Simulation summary

diamond cubic Si, Pt-Sb pair (Pt_Si–Sb_Si), q = -1 by DFT (r2SCAN) (remark: such values missed their lab check; the ground state's spin is unsure; one k-point can split like atoms by about 0.3 eV; the frozen core may make Si's shifts 10 to 20% too large) -> Si 2p ΔBE (initial state, defective minus perfect crystal, 2-atom average at 2.9 Å from the defect center) -0.31 eV, initial-state chemical shift of the silicon 2p binding energy for one atom 3.0 Å from the centre of the defect, referenced to the perfect lattice -1.00 eV, initial-state ΔEB(Si 2p), defective minus perfect crystal, for a single atom 3.2 Å from the defect centre (lower signed value of 2 site types there) -0.14 eV, Si 2p BE(defective) − BE(pristine), initial state only, 2-atom mean for the higher-valued of 2 kinds of site at 3.2 Å from the defect centre -0.07 eV, Si 2p ΔBE (initial state, defective minus perfect crystal, 2-atom average at 3.9 Å from the defect center) -0.15 eV, mean Si 2p BE shift vs. defect-free bulk in the initial-state approximation (2 atoms 4.0 Å from the defect centre, lower-valued of 2 groups at this distance) -0.39 eV
4H-SiC (P6_3mc), Mg-vacancy pair (Mg_Si–V_C), 4H structure, charge state -2, at the carbon site coordinated by 4 Si at 1.88 to 1.90 Å and the silicon site coordinated by 4 C at 1.88 to 1.89 Å by DFT (r2SCAN) (remark: such values missed their lab check; the frozen core may make Si's shifts 10 to 20% too large) -> initial-state chemical shift of the silicon 2p binding energy for one atom 2.2 Å from the centre of the defect, referenced to the perfect lattice -0.37 eV, initial-state ΔEB(Si 2p), defective minus perfect crystal, for a single atom 2.3 Å from the defect centre (lower signed value of 2 site types there) -1.58 eV, Si 2p BE shift vs. defect-free bulk in the initial-state approximation (single atom 2.3 Å from the defect centre, higher-valued of 2 environments at this distance) -0.47 eV, Si 2p ΔBE (initial state, defective minus perfect crystal, 4-atom average at 3.2 Å from the defect center) -1.00 eV